crystal, space group, system, functional, remark, result, measured
Ge₅SnN₈, R-3m, -, SevenNet-l3i5+D3(BJ) (machine-learned potential), -, K_0 214 GPa, -
WMo3S8, Pmm2, +2.4% biaxial strain in the (010) plane, PBE+D3(BJ), -, cell volume per atom 18.0 Å^3/atom, -
barium strontium fluoride (BaSrF₄), P4/nmm, -, PBEsol, doubtful, directionally averaged hole effective mass (harmonic mean) 3.438 m_0, -
potassium yttrium hafnium telluride (KYHf₂Te₆), Amm2, -, MACE-MPA-0 (machine-learned potential), -, cell volume per atom 36.9 Å^3/atom, -
potassium nickel tungsten oxide (KNiW₂O₈), P-3m1, -, r2SCAN, -, highest spin magnetic moment among all atomic sites 1.990 μB, -
HgO, P3221, +0.75% biaxial strain in the (0001) plane, GW (G0W0@PBE), -, calculated minimum vertical band gap 2.268 eV, -
hafnium vanadium oxide (HfV₃O₈), Cm, -, PBEsol, -, DOS near E_F (about ±0.4 eV) 0.407 states/eV per atom; spin polarisation of the electronic states near the Fermi level 89.03 %; highest spin magnetic moment among all atomic sites 1.151 μB, -
TaSbO₅, P2/m, under biaxial strain of +2.4% in the (001) plane, PET-MAD-S 1.6 (machine-learned potential), -, cell volume per atom 12.7 Å^3/atom, -
Sn₃Ge₂C₉, R3m, -, PET-OMat-S (machine-learned potential), without LO-TO splitting, top zone-centre optical mode 1201 cm^-1, -
gupeiite (triiron silicide), -, -, PBEsol, -, calculated bandgap 0.00 eV, "band gap 0 eV (metallic, no gap)"
yttrium lutetium aluminum oxide (YLuAl₂O₆), P-3m1, under biaxial strain of +2% in the (10-10) plane, MACE-MPA-0 (machine-learned potential), -, energy difference ΔE with respect to the unstrained lattice 7.463 meV per atom; average of the two in-plane principal stresses (tension taken as positive) 5.038 GPa, -
Y₂PTe₂S, P-3m1, at a pressure of 8 GPa, r2SCAN, -, cell volume per atom 22.3 Å^3/atom, -